Crystal  Symmetry  Functional  DOS within ~0.4 eV of E<sub>F</sub> [states/eV per atom]
rhombohedral GaPtMg<sub>2</sub>O<sub>6</sub>  R3, no. 146  HSEsol  0.296